Formula, Space group, System, Functional, Result
Nb₃W₆Ta₂Mo, No. 71, 3 GPa, optB86b-vdW, calculated band gap 0.00 eV
ZrCr2SiC4, P3m1, -, r²SCAN, calculated density 4.884 g cm⁻³; nearest-neighbor distance averaged over all atoms 1.930 Å; a 3.286 Å; lattice parameter c 9.869 Å; average distance from the Cr site to the atoms in its nearest-neighbour shell 1.908 Å
RuNiF₆, No. 148, -, HSE06, largest local spin magnetic moment μ_spin 1.801 μB
Ba₄TiRu₃O₁₂, No. 166, -, MACE-MPA-0 (machine-learned potential), K_0 107 GPa